{"compound": "As2Ba3O2Zn2", "space_group": "C2/m", "method": "r²SCAN", "density [g/cm³]": 5.97, "energy above competing phases [meV/atom]": 48, "cohesive energy [eV/atom]": 3.94}
{"compound": "InKS2", "space_group": "R-3m", "method": "HSE06", "net magnetic moment [μB per atom]": 0.00}
{"compound": "MnNbO4", "space_group": "I41md", "method": "r²SCAN+rVV10", "mean electron effective mass [electron masses]": 5.11}
{"compound": "AlLa4", "space_group": "I4/m", "method": "r²SCAN", "density [g/cm³]": 6.09, "energy above competing phases [meV/atom]": 51, "cohesive energy [eV/atom]": 4.02, "states at Fermi level [per eV per atom]": 1.09}
{"compound": "rubidium indium diselenide (RbInSe2)", "space_group": "I4/mcm", "method": "a learned potential, harmonic, on a structure that the potential relaxed and DFT didn't", "lowest optical phonon at Γ (negative if imaginary) by a learned potential [cm⁻¹]": 64, "highest phonon at Γ without the LO shift by a learned potential [cm⁻¹]": 240, "lowest phonon among the waves that double the cell (negative if imaginary) by a learned potential [cm⁻¹]": 35, "most imaginary phonon (negative, or 0 if there is none) by a learned potential [cm⁻¹]": 0, "top of the phonon spectrum by a learned potential [cm⁻¹]": 241, "mean phonon frequency by a learned potential [cm⁻¹]": 119}
{"compound": "beta-F6Na2Th", "method": "r²SCAN+rVV10", "lowest optical vibration [cm⁻¹]": 52, "highest vibration at Γ, with the longitudinal shift [cm⁻¹]": 479, "total width of the hyperbolic ranges [cm⁻¹]": 194}
{"compound": "cesium dichloroiodide (CsICl2)", "space_group": "R-3m", "system": "temperature: 300, bands: hse06, carriers: holes, doping: 19", "method": "perturbation theory (r²SCAN)", "electronic permittivity, as AMSET was given it": 3.4}
{"compound": "ordered ReSe1.5S0.5", "space_group": "P-1", "method": "r²SCAN+rVV10", "formation energy [eV per atom]": -0.50}
{"compound": "K2MoGe2", "space_group": "R-3", "method": "r²SCAN", "density [g/cm³]": 3.62, "energy above competing phases [meV/atom]": 419, "cohesive energy [eV/atom]": 2.83, "states at Fermi level [per eV per atom]": 0.38}
{"compound": "ordered Mg0.5Zn0.5Rh", "space_group": "Fm-3m", "method": "r²SCAN", "net magnetic moment [μB per atom]": 0.00}
{"compound": "Au7Rb3", "space_group": "Cmmm", "method": "r²SCAN+rVV10", "formation energy [eV per atom]": -0.25}
{"compound": "CuITe2", "space_group": "P21/c", "method": "r²SCAN+rVV10", "density-of-states mass of the electrons [mₑ]": 1.77, "electron mass in the lightest direction [mₑ]": 0.83, "electron mass in the heaviest direction [mₑ]": 2.08, "electrons' distance to the next band at their edge [eV]": 0.12, "density-of-states mass of the holes [mₑ]": 7.92, "hole mass in the lightest direction [mₑ]": 2.32}